{"compound": "Ni10GeB3", "space_group": "Fm-3m", "method": "r2SCAN", "states at the Fermi level [per eV per atom]": 0.32}
{"compound": "La2MgNi2Al3", "space_group": "Cm", "method": "r2SCAN", "states at the Fermi level [per eV per atom]": 0.77}
{"compound": "NiVSe4", "space_group": "P2/m", "method": "r²SCAN+rVV10", "states at the Fermi level [per eV per atom]": 0.38}
{"compound": "Ir5WV4", "space_group": "P4/mmm", "method": "r2SCAN", "states at the Fermi level [per eV per atom]": 0.83}
{"compound": "Ru3Zr2Sc", "space_group": "P4/mmm", "method": "r2SCAN", "states at the Fermi level [per eV per atom]": 0.30}
{"compound": "SrCa3Si4", "space_group": "Pmm2", "method": "r2SCAN", "states at the Fermi level [per eV per atom]": 0.35}
{"compound": "Cu5RhMg6", "space_group": "Cmmm", "method": "r2SCAN", "states at the Fermi level [per eV per atom]": 0.34}
{"compound": "Hf3CBi", "space_group": "Cmcm", "method": "r2SCAN", "states at the Fermi level [per eV per atom]": 0.41}
{"compound": "Zn2CuCa", "space_group": "Cmcm", "method": "r2SCAN", "states at the Fermi level [per eV per atom]": 0.41}
{"compound": "Mn6YbGe6", "space_group": "Amm2", "method": "r2SCAN", "states at the Fermi level [per eV per atom]": 0.40}
{"compound": "Al4InPt3Y2", "space_group": "P-4m2", "method": "r2SCAN", "states at the Fermi level [per eV per atom]": 0.51}
{"compound": "Ir3Zr2Sc", "space_group": "P4/mmm", "method": "r2SCAN", "states at the Fermi level [per eV per atom]": 0.60}
{"compound": "Sn2Pd4Sr", "space_group": "I4/mcm", "method": "r2SCAN", "states at the Fermi level [per eV per atom]": 0.38}
{"compound": "ordered RhGe0.5Si0.5", "space_group": "Pmn21", "method": "r2SCAN", "states at the Fermi level [per eV per atom]": 0.38}
{"compound": "Al6MoZr", "space_group": "P4/mmm", "method": "r2SCAN", "states at the Fermi level [per eV per atom]": 0.29}
{"compound": "Ni2CoMo", "space_group": "I-4m2", "method": "r2SCAN", "states at the Fermi level [per eV per atom]": 0.66}
{"compound": "Y2MgRh4Sn3", "space_group": "P-4m2", "method": "r2SCAN", "states at the Fermi level [per eV per atom]": 0.56}
{"compound": "HfAl4C4", "space_group": "P-3m1", "method": "r2SCAN", "states at the Fermi level [per eV per atom]": 0.12}
{"compound": "ZnYSi", "space_group": "P63/mmc", "method": "r2SCAN", "states at the Fermi level [per eV per atom]": 0.39}
{"compound": "Fe6ScSi6", "space_group": "P6/mmm", "method": "r2SCAN", "states at the Fermi level [per eV per atom]": 0.38}
{"compound": "In3PdBa3", "space_group": "C2/m", "method": "r2SCAN", "states at the Fermi level [per eV per atom]": 0.75}
{"compound": "Au2Pd2Sr3Ge4", "space_group": "Immm", "method": "r2SCAN", "states at the Fermi level [per eV per atom]": 0.50}
{"compound": "Rh5TiSc2Si2", "space_group": "P4/mbm", "method": "r2SCAN", "states at the Fermi level [per eV per atom]": 0.40}
{"compound": "AgPd2Sr2", "space_group": "C2/c", "method": "r2SCAN", "states at the Fermi level [per eV per atom]": 0.29}
{"compound": "AlGa4Ca", "space_group": "P6/mmm", "method": "r2SCAN", "states at the Fermi level [per eV per atom]": 0.35}
{"compound": "Ni5S8", "space_group": "F-43m", "method": "r2SCAN", "states at the Fermi level [per eV per atom]": 0.41}
{"compound": "Ga8Mo2W", "space_group": "C2/m", "method": "r2SCAN", "states at the Fermi level [per eV per atom]": 0.062}
{"compound": "Ir2CrMg", "space_group": "P4/mmm", "method": "r2SCAN", "states at the Fermi level [per eV per atom]": 0.26}
{"compound": "Pd7Mg3Si4", "space_group": "C2/m", "method": "r2SCAN", "states at the Fermi level [per eV per atom]": 0.31}
{"compound": "Zn4Pd2Ca3", "space_group": "C2/m", "method": "r2SCAN", "states at the Fermi level [per eV per atom]": 0.57}
{"compound": "AlGaZn2Zr2", "space_group": "P-6m2", "method": "r2SCAN", "states at the Fermi level [per eV per atom]": 0.35}
{"compound": "TiTaCrCo", "space_group": "F-43m", "method": "r2SCAN", "states at the Fermi level [per eV per atom]": 0.37}